{"compound": "CdBeTe2", "space_group": "Cm, #8", "system": "at 600 K", "method": "r²SCAN+rVV10", "intragrain lattice thermal conductivity along a for a grain size of 100 nm [W m-1 K-1]": 1.1, "intragranular κ_lat along the b axis (grain size 100 nm) [W m-1 K-1]": 2.1, "lattice contribution to the thermal conductivity along c within one grain of size 100 nm [W m-1 K-1]": 1.6}
{"compound": "CaSc2VO6", "space_group": "P1, #1", "system": "at 600 K", "method": "r²SCAN+U", "intragrain lattice thermal conductivity along a for a grain size of 100 nm [W m-1 K-1]": 2.9, "intragranular κ_lat along the b axis (grain size 100 nm) [W m-1 K-1]": 2.8, "lattice contribution to the thermal conductivity along c within one grain of size 100 nm [W m-1 K-1]": 2.7}
{"compound": "ZnSeF", "space_group": "C2, #5", "system": "at 300 K", "method": "r2SCAN meta-GGA", "intragrain lattice thermal conductivity along a for a grain size of 100 nm [W m-1 K-1]": 2.2, "intragranular κ_lat along the b axis (grain size 100 nm) [W m-1 K-1]": 1.2, "lattice contribution to the thermal conductivity along c within one grain of size 100 nm [W m-1 K-1]": 1.8}
{"compound": "La3CuGeS7", "space_group": "P63, #173", "system": "at 600 K", "method": "r2SCAN meta-GGA", "intragrain lattice thermal conductivity along a for a grain size of 100 nm [W m-1 K-1]": 0.88, "intragranular κ_lat along the b axis (grain size 100 nm) [W m-1 K-1]": 0.88, "lattice contribution to the thermal conductivity along c within one grain of size 100 nm [W m-1 K-1]": 1.2}
{"compound": "TlCuPO4", "space_group": "C2/c, #15", "system": "at 600 K", "method": "r2SCAN meta-GGA", "intragrain lattice thermal conductivity along a for a grain size of 100 nm [W m-1 K-1]": 0.68, "intragranular κ_lat along the b axis (grain size 100 nm) [W m-1 K-1]": 0.99, "lattice contribution to the thermal conductivity along c within one grain of size 100 nm [W m-1 K-1]": 0.53}
{"compound": "LaHBr2", "space_group": "P63/mmc, #194", "system": "at 300 K", "method": "r²SCAN+rVV10", "intragrain lattice thermal conductivity along a for a grain size of 100 nm [W m-1 K-1]": 5.8, "intragranular κ_lat along the b axis (grain size 100 nm) [W m-1 K-1]": 5.8, "lattice contribution to the thermal conductivity along c within one grain of size 100 nm [W m-1 K-1]": 0.69}
{"compound": "RbPd2O3", "space_group": "R-3m, #166", "system": "at 600 K", "method": "r2SCAN meta-GGA", "intragrain lattice thermal conductivity along a for a grain size of 100 nm [W m-1 K-1]": 3.7, "intragranular κ_lat along the b axis (grain size 100 nm) [W m-1 K-1]": 3.7, "lattice contribution to the thermal conductivity along c within one grain of size 100 nm [W m-1 K-1]": 0.86}
{"compound": "IrAsSe", "space_group": "Pca21, #29", "system": "at 600 K", "method": "r2SCAN meta-GGA", "intragrain lattice thermal conductivity along a for a grain size of 100 nm [W m-1 K-1]": 6.9, "intragranular κ_lat along the b axis (grain size 100 nm) [W m-1 K-1]": 6.3, "lattice contribution to the thermal conductivity along c within one grain of size 100 nm [W m-1 K-1]": 7.2}
{"compound": "Cu2BeSnSe4", "space_group": "I-4", "system": "at 600 K", "method": "r2SCAN meta-GGA", "intragrain lattice thermal conductivity along a for a grain size of 100 nm [W m-1 K-1]": 1.7, "intragranular κ_lat along the b axis (grain size 100 nm) [W m-1 K-1]": 1.7, "lattice contribution to the thermal conductivity along c within one grain of size 100 nm [W m-1 K-1]": 1.6}
{"compound": "BiPdSbO6", "space_group": "P-31c, #163", "system": "at 300 K", "method": "r2SCAN meta-GGA", "intragrain lattice thermal conductivity along a for a grain size of 100 nm [W m-1 K-1]": 5.6, "intragranular κ_lat along the b axis (grain size 100 nm) [W m-1 K-1]": 5.6, "lattice contribution to the thermal conductivity along c within one grain of size 100 nm [W m-1 K-1]": 4.0}
{"compound": "CaAsP", "space_group": "C2", "system": "at 600 K", "method": "r2SCAN meta-GGA", "intragrain lattice thermal conductivity along a for a grain size of 100 nm [W m-1 K-1]": 1.9, "intragranular κ_lat along the b axis (grain size 100 nm) [W m-1 K-1]": 1.2, "lattice contribution to the thermal conductivity along c within one grain of size 100 nm [W m-1 K-1]": 1.7}
{"compound": "InSe", "space_group": "Pnnm, #58", "system": "at 600 K", "method": "r²SCAN+rVV10", "intragrain lattice thermal conductivity along a for a grain size of 100 nm [W m-1 K-1]": 0.83, "intragranular κ_lat along the b axis (grain size 100 nm) [W m-1 K-1]": 1.6, "lattice contribution to the thermal conductivity along c within one grain of size 100 nm [W m-1 K-1]": 1.7}